Simulation summary

A titanium-on-gallium substitution (TiGa) in ZB gallium monoarsenide (N$_{defect}$ = 1e20 cm^-3, charge state +1, free-carrier scattering omitted) was studied in r²SCAN + T-matrix and Boltzmann transport (remark: this method missed its lab check on dopants that give free carriers; the defect's scattering is probably a little low), where its κ$_{L}$ at 200 K equals 38.9 W m-1 K-1, its κ$_{L}$ at 400 K equals 21.8 W m-1 K-1 and its κ$_{L}$ at 600 K equals 15.0 W m-1 K-1.

A calcium-on-zinc substitution (CaZn) in wurtzite zinc monoxide in P6$_{3}$mc (charge state 0, defect concentration 1×10²⁰ cm⁻³, orientational average) was studied in PBEsol (partly with r²SCAN force constants) + T-matrix and Boltzmann transport (remark: the same calculation in r2SCAN missed its lab check), where its κ$_{L}$ at 200 K equals 58.8 W m-1 K-1, its κ$_{L}$ at 400 K equals 27.4 W m-1 K-1 and its κ$_{L}$ at 600 K equals 17.0 W m-1 K-1.

An interstitial boron atom (B$_{\mathrm{i}}$) in zincblende Ge$_{0.5}$Si$_{0.5}$ (ordered structure, +1 charge state, defect concentration 1×10²⁰ cm⁻³, electron-phonon scattering neglected) was studied in PBEsol (partly with r²SCAN force constants) + T-matrix and Boltzmann transport (remark: the same calculation in r2SCAN missed its lab check on dopants that give free carriers; from a small supercell, whose images affect the defect strongly; the real, disordered material conducts heat much less well), where its κ$_{L}$ at 200 K equals 106 W m-1 K-1, its κ$_{L}$ at 400 K equals 53.3 W m-1 K-1 and its κ$_{L}$ at 600 K equals 36.0 W m-1 K-1.

An indium-on-carbon substitution (InC) in 3C-carborundum (q = +2, S = 3/2, without phonon–carrier scattering, n$_{def}$ = 1×10²⁰ cm⁻³) was studied in r²SCAN + T-matrix and Boltzmann transport (remark: this method missed its lab check on dopants that give free carriers; the defect's scattering is probably a little low; leaves out scattering by the defect's spin or reorientation; may not be converged in the phonon mesh), where its κ$_{L}$ at 200 K equals 225 W m-1 K-1, its κ$_{L}$ at 400 K equals 152 W m-1 K-1 and its κ$_{L}$ at 600 K equals 115 W m-1 K-1.

As on N's site in wurtzite AlN in P63mc (neutral, 1e20 defects/cm³, averaged over directions) was studied in HSE06 (partly with r²SCAN force constants) + T-matrix and Boltzmann transport (remark: the same calculation in r2SCAN missed its lab check), where its κ$_{L}$ at 200 K equals 189 W m-1 K-1, its κ$_{L}$ at 400 K equals 106 W m-1 K-1 and its κ$_{L}$ at 600 K equals 76.0 W m-1 K-1.

A vanadium-on-indium substitution in zincblende indium monophosphide (neutral defect with 2 unpaired electrons, concentration 1 × 10²⁰ cm⁻³) was studied in r²SCAN + T-matrix and Boltzmann transport (remark: this method missed its lab check; leaves out scattering by the defect's spin or reorientation), where its κ$_{L}$ at 200 K equals 47.9 W m-1 K-1, its κ$_{L}$ at 400 K equals 26.2 W m-1 K-1 and its κ$_{L}$ at 600 K equals 17.3 W m-1 K-1.

Within HSE06 (partly with r²SCAN force constants) + T-matrix and Boltzmann transport, interstitial Li in MgO in Fm-3m (charge +1, no free-carrier scattering, 1e20 defects/cm³) (remark: the same calculation in r2SCAN missed its lab check on dopants that give free carriers; the defect's scattering is probably a little low) is found to have a κ$_{L}$ at 200 K of 64.8 W m-1 K-1, a κ$_{L}$ at 400 K of 32.8 W m-1 K-1 and a κ$_{L}$ at 600 K of 21.6 W m-1 K-1.

Within PBEsol (partly with r²SCAN force constants) + T-matrix and Boltzmann transport, a sodium-on-aluminum substitution (NaAl) in α-aluminium oxide (-2 charge state, 1 × 10²⁰ defects per cm³, excluding scattering by free carriers, isotropic average) (remark: the same calculation in r2SCAN missed its lab check on dopants that give free carriers; the defect's scattering is probably a little low) is found to have a κ$_{L}$ at 200 K of 55.4 W m-1 K-1, a κ$_{L}$ at 400 K of 22.5 W m-1 K-1 and a κ$_{L}$ at 600 K of 14.8 W m-1 K-1.

Within r²SCAN + T-matrix and Boltzmann transport, an interstitial iron atom (Fe$_{\mathrm{i}}$) in diamond (carbon) (defect charge +1, spin moment 1 μ$_{B}$, 1×10²⁰ defects per cm³, phonon-electron scattering not included) (remark: this method missed its lab check on dopants that give free carriers; leaves out scattering by the defect's spin or reorientation) is found to have a κ$_{L}$ at 200 K of 735 W m-1 K-1, a κ$_{L}$ at 400 K of 336 W m-1 K-1 and a κ$_{L}$ at 600 K of 297 W m-1 K-1.

Within PBEsol (partly with r²SCAN force constants) + T-matrix and Boltzmann transport, Sn on Ge's site in diamond-cubic Ge in Fd-3m (neutral, 1e20 defects/cm³) (remark: the same calculation in r2SCAN missed its lab check; the host's gap nearly or wholly closes in this functional) is found to have a κ$_{L}$ at 200 K of 61.6 W m-1 K-1, a κ$_{L}$ at 400 K of 30.5 W m-1 K-1 and a κ$_{L}$ at 600 K of 19.8 W m-1 K-1.